Computed values

[TM] Cs2Al2P2S in C2/m, monoclinic: V/N = 27 Å³/atom